DFT results

At the r2SCAN level, Ti₄Re₃Ni (space group P4/mmm) shows a modulus of rigidity (G) of 78 GPa and an elastic modulus of 209 GPa.
At the r2SCAN level, Cu₃AlSe₄ (space group I-42m) shows a magnetic moment of 0.00 μB/atom.
At the r2SCAN level, Ho₂MgFe₃ (space group R-3m) shows a volume of 18.1 Å³ per atom.
At the DD-r2SCANH with spin-orbit coupling level, M'-yttrium tantalate (space group P2/c) shows a DD-r2SCANH minimum direct gap minus fundamental gap of 0.42 eV.
At the r2SCAN level, Ca₅Ga₂As₆ (space group Pbam) shows a formation enthalpy of -1.13 eV per atom.
According to r2SCAN+rVV10, the (20-3) surface of NaTl3Te2 (space group C2/m) (remark: perhaps lowered by a distortion) has an E_surf of 0.23 J m⁻².
According to Boltzmann equation in PET-MAD, on a structure that the potential relaxed and DFT didn't, with Ca's mass set to 24.3, CaMgZnP₂ (space group P3m1) (temperature: 300, mass of: Ca, mass: 24.3) has an average lattice thermal conductivity at 300 K from the Boltzmann transport equation (machine-learned potential, mass of one element changed) of 4.69 W/(m·K), a largest eigenvalue of the κl tensor at 300 K (Peierls–Boltzmann equation, machine-learned force field, mass of one species rescaled) of 5.27 W/(m·K), a lattice thermal conductivity along the least conductive direction at 300 K (BTE, machine-learned potential, atomic mass of one element changed) of 3.52 W/(m·K), a κL,max/κL,min at 300 K with the mass of one element altered (MLIP, BTE) of 1.50, an average κL at 300 K without isotope scattering (MLIP, BTE, one element's mass altered) of 4.81 W/(m·K) and an average fractional linewidth Γ/ω at T = 300 K from the ML-potential phonon BTE with a fictitious mass for one atomic species of 1.71 %.
According to Boltzmann equation in the hybrid HSE06, MgGeAs2 (space group I-42d) has a relative weight of the Wigner coherence term in κ_lat at 300 K (BTE with the HSE06 hybrid functional) of 1.01 %, a max/min LTC anisotropy at 300 K (DFT-HSE06 + BTE) of 1.14, a κL along the lowest-κ direction at 300 K (HSE06, BTE) of 15.05 W/(m·K), a mean frequency-normalised phonon linewidth at 300 K from HSE06 Boltzmann transport of 0.61 % and an average lattice thermal conductivity at 300 K (HSE06) of 15.74 W/(m·K).
According to r2SCAN+DMFT at 600 K, paramagnetic, CoAs₂O₆ (space group P-31m) (double counting: following, kelvin: 600) has a DMFT-calculated electronic gap of the paramagnet of 3.5 eV, a largest long-lived local moment along one axis in paramagnetic DMFT of 2.89 μ_B and a largest equal-time local moment ⟨m_z²⟩^(1/2) from dynamical mean-field theory (DMFT) of 2.91 μ_B.
According to r2SCAN+rVV10, Ag₂HgSiTe₂Se₂ (space group C2) has a modulus of rigidity (G) of 12 GPa and an elastic modulus of 32 GPa.
At the r2SCAN level, ordered Zr₀.₅Ti₀.₅Pt₃ (space group P6₃/mmc) shows a width of the hyperbolic energy window of 0.00 eV, a C* (CIE L*C*h) of 2, a L* value of 81.7, an a* (+ red, − green) of -1, a CIE 1976 colour parameter b* of -2 and a minimum ħω_p over polarizations of 1.39 eV.
According to r2SCAN+rVV10, the Cu₂CdSnSeS₃ (010) surface (space group Cm) has an E_surf of 0.74 J m⁻².
According to r2SCAN, ThCo₂Ge₂ (space group I4/mmm) has a crystallographic density Dx of 9.86 g/cm3, an energy relative to the most stable decomposition products of -54 meV/atom, a cohesive energy of 5.20 eV per atom and a total density of states (TDOS) at EF of 0.51 per eV per atom.
At the r2SCAN level, the CaRuO₄ (-111) surface (space group P-1) shows an E_surf of 0.57 J m⁻².
At the HSE06 level, PbGa2I6 (space group R3) shows a theoretical band gap of 3.02 eV.
At the r2SCAN+rVV10 level, Ti₄SnSe₈ (space group R-3m) shows a crystallographic density Dx of 5.04 g/cm3, an energy relative to the most stable decomposition products of 42 meV/atom, a cohesive energy of 4.61 eV per atom and a total density of states (TDOS) at EF of 0.50 per eV per atom.